| Formula | Symmetry | Case | Theory | Mean outward NN displacement Δr around the defect [Å] | Displacement d_max of the most displaced host atom [Å] |
|---|---|---|---|---|---|
| ThAgPO | P4/nmm, tetragonal | neutral vacancy on the Th sublattice, 32-atom cell | r2SCAN | 0.242 | 0.242 |
| In2GaS4 | P3m1, trigonal | neutral vacancy on the S sublattice (next to 3 In), 28-atom cell | r²SCAN+D3(BJ) | -0.507 | 0.511 |
| LiNbO3-type lithium tantalate | - | neutral vacancy on the O sublattice, 40-atom cell | r2SCAN | 0.024 | 0.112 |
| LaCr2BO6 | R32, rhombohedral | neutral vacancy on the La sublattice, 40-atom cell | PBE | -0.383 | 0.499 |
| InGa3TeSe3 | P3m1, trigonal | neutral vacancy on the Ga sublattice (next to 1 Ga and 3 Se), under -0.75% of biaxial strain in the (0001) plane (on the ordered crystal's own axes), 32-atom cell | PBE+D3(BJ) | -0.643 | 2.292 |
| FePt2Hg | P4/mmm, tetragonal | neutral vacancy on the Pt sublattice, 32-atom cell | PBE | -0.032 | 0.134 |
| WRuIr2O8 | Cmmm, orthorhombic | neutral vacancy on the Ir sublattice, 24-atom cell | PBE | 0.173 | 0.245 |
| Mg4HfZrO8 | C2/m, monoclinic | neutral antisite Hf on the Mg sublattice (6-fold site), 28-atom cell | r2SCAN | 0.006 | 0.167 |
| γ-indium monoselenide | - | neutral vacancy on the In sublattice (site 2 of 2), 28-atom cell | r²SCAN+D3(BJ) | -0.758 | 1.340 |
| WMoS2Te2 | P3m1, trigonal | neutral vacancy on the W sublattice, 24-atom cell | PBE+D3(BJ) | -0.029 | 0.300 |
| CuSnF6 | P-1, triclinic | neutral vacancy on the Cu sublattice, 32-atom cell | PBEsol | 0.103 | 0.276 |
| laitakarite (Bi4Se3) | R-3m, rhombohedral | neutral antisite Se on the Bi sublattice (next to 6 Se), 28-atom cell | PBE+D3(BJ) | -0.010 | 0.369 |
| SnSi4C5 | P3m1, trigonal | neutral vacancy on the Si sublattice (site 4 of 4), 30-atom cell | PBEsol | 0.246 | 0.282 |
| Ni3Al4 | P-1, triclinic | neutral vacancy on the Ni sublattice (8-fold site), 35-atom cell | PBE | -0.027 | 0.115 |
| Ga3B4As7 | Cm, monoclinic | neutral antisite Ga on the B sublattice (site 3 of 4), 42-atom cell | PBEsol | 0.245 | 0.364 |
| HfGe2Si3N8 | C2, monoclinic | neutral vacancy on the Si sublattice (site 1 of 2), 28-atom cell | r2SCAN | -0.446 | 1.701 |
| ScRuP | P-62m, hexagonal | neutral vacancy on the Ru sublattice, 27-atom cell | PBE | -0.014 | 0.069 |
| InAl2GaS6 | R3, rhombohedral | neutral antisite In on the Al sublattice (site 1 of 2), 30-atom cell | LDA | 0.131 | 0.173 |
| SnSiC2 | P3m1 | neutral C vacancy (next to 1 Si and 3 Sn), 36-atom cell | PBEsol | -0.102 | 0.160 |
| Hf5C3N2 | R-3m, rhombohedral | neutral vacancy on the Hf sublattice (next to 6 N), 30-atom cell | r2SCAN | 0.159 | 0.166 |
| wurtzite AlAs | P63mc | neutral As vacancy, 48-atom cell | PBE | -0.262 | 0.322 |
| Hg3Zn3Se5Te | P3m1, trigonal | neutral antisite Se on the Hg sublattice (next to 4 Se), 36-atom cell | PBEsol | -0.006 | 1.022 |
| SnSiO4 | C2221, orthorhombic | neutral antisite Si on the Sn sublattice, 24-atom cell | PBEsol | -0.320 | 0.354 |
| SiGeO4 | P-4m2, tetragonal | neutral vacancy on the Si sublattice, 24-atom cell | rev-vdW-DF2 | -0.093 | 0.259 |
| Ru3Cu3Al2 | R-3m, rhombohedral | neutral antisite Ru on the Cu sublattice (next to 2 Cu and 6 Ru), 32-atom cell | LDA | 0.042 | 0.111 |
| MgCdGa2Al2O8 | Imm2, orthorhombic | neutral antisite Mg on the Al sublattice, 28-atom cell | r2SCAN | 0.122 | 0.173 |
| ScAlN2 | P3m1, trigonal | neutral antisite Sc on the Al sublattice, 36-atom cell | PBEsol | 0.132 | 0.177 |
| ScInN2 | R-3m, rhombohedral | neutral vacancy on the N sublattice (next to 6 In), 32-atom cell | PBE | 0.012 | 0.019 |
| SiGe2N4 | P21/m, monoclinic | neutral vacancy on the N sublattice (site 4 of 4), 28-atom cell | PBEsol | -0.099 | 0.113 |
| Li2MgMn3O8 | R-3m, rhombohedral | neutral antisite Mn on the Li sublattice, 28-atom cell | PBE | -0.012 | 0.083 |
| TiTaNb2N4 | P3m1 | neutral N vacancy (next to 3 Ta and 3 Ti), under +1.5% of biaxial strain in the (0001) plane, 32-atom cell | PBEsol | 0.012 | 0.086 |
| CdHgTe2 | P3m1 | neutral Cd vacancy, 36-atom cell | r2SCAN | -0.251 | 0.307 |